Measurements on Al (Fm-3m) find a shear modulus of 26 GPa (typical value), a Young's modulus of 68.9 GPa (fcc), a C11 of 108 GPa (fcc, single crystal, 298 K) and a C12 of 60.7 GPa (fcc, single crystal). According to GGA-PBEsol, face-centered cubic Al has a N(E_F) of 0.413 states/eV per atom, a Fermi velocity averaged over the Fermi surface of 14.32 10⁵ m/s, a Voigt–Reuss–Hill shear modulus of 30.55 GPa, a Hill-averaged Young's modulus of 81.62 GPa, a single-crystal elastic constant C11 of 117.5 GPa and a single-crystal elastic constant C12 of 65.54 GPa.

At the LAK level, MnPdPtNi (Pmmm, #47) (at p = 4 GPa) shows a N(E_F) of 0.429 states/eV per atom, a Fermi velocity averaged over the Fermi surface of 5.190 10⁵ m/s, a spin polarization P close to the Fermi level of -31.63 % and a largest atomic spin magnetic moment of 3.965 μB.

According to GGA-PBEsol, rocksalt TiC (Fm-3m, #225) has a N(E_F) of 0.153 states/eV per atom.

At the GGA-PBEsol level, TaN (P6_3mc, #186) shows a N(E_F) of 0.230 states/eV per atom, a Fermi velocity averaged over the Fermi surface of 3.042 10⁵ m/s and an energy relative to the P-62m phase of 463.7 meV per atom.

According to WC, Rb2HgBiF6 (Fm-3m, #225) has a N(E_F) of 0.327 states/eV per atom.

According to LDA, Ti3Zn (Pm-3m, #221) (lattice fixed to that of Ti3Ag) has a N(E_F) of 0.979 states/eV per atom and a Fermi velocity averaged over the Fermi surface of 1.959 10⁵ m/s.

At the revPBE level, Ba2PbAs2 (Cmc2_1, #36) (lattice fixed to that of Ba2CdAs2) shows a N(E_F) of 0.084 states/eV per atom.

According to rVV10, 1T-TiSSe has a N(E_F) of 0.215 states/eV per atom and a Fermi velocity averaged over the Fermi surface of 2.903 10⁵ m/s.

At the GGA-PBE level, NiAg (R-3m, #166) shows a N(E_F) of 1.030 states/eV per atom and a Fermi velocity averaged over the Fermi surface of 3.220 10⁵ m/s.

According to rev-vdW-DF2, ReTe2 (P6_3/mmc, #194) has a N(E_F) of 0.906 states/eV per atom and an energy relative to the R3m phase of 0.19 meV per atom.

As measured, Ag (Fm-3m) has a shear modulus of 30 GPa (bulk), a Young's modulus of 75.8 GPa (298 K), a C11 of 120 GPa (fcc, single crystal, 298 K) and a C12 of 93.4 GPa (A1, single crystal, 298 K, adiabatic). According to GGA-PBE, Ag (Fm-3m, #225) has a N(E_F) of 0.278 states/eV per atom, a Fermi velocity averaged over the Fermi surface of 13.92 10⁵ m/s, a Voigt–Reuss–Hill shear modulus of 27.09 GPa, a Hill-averaged Young's modulus of 73.96 GPa, a single-crystal elastic constant C11 of 110.8 GPa and a single-crystal elastic constant C12 of 81.67 GPa.

At the r²SCAN+D3(BJ)-ATM level, osbornite (TiN) (+1% uniaxial strain parallel to [001]) shows a N(E_F) of 0.411 states/eV per atom, a Fermi velocity averaged over the Fermi surface of 7.332 10⁵ m/s, a strain energy E_s of 1.796 meV per atom and a σ (uniaxial, tension positive) of 5.817 GPa.

According to PW91, Zr3TiSnAl3 (Pm, #6) (remark: doubtful) has a N(E_F) of 0.605 states/eV per atom.

According to GGA-PBEsol, SnGe (C2/m) has a N(E_F) of 0.473 states/eV per atom, a Voigt–Reuss–Hill shear modulus of 26.35 GPa and a Hill-averaged Young's modulus of 69.53 GPa.

At the GGA-PBEsol level, PbRuO3 (Pm-3m) shows a N(E_F) of 0.611 states/eV per atom, a spin polarization P close to the Fermi level of -2.41 % and a largest atomic spin magnetic moment of 0.646 μB.

At the GGA-PBEsol level, ZrTaNbVC4 (R3m, #160) ((0001)-plane biaxial strain: +1%) shows a N(E_F) of 0.447 states/eV per atom, a strain energy E_s of 3.973 meV per atom and an avg. in-plane stress (+ = tension) of 5.658 GPa.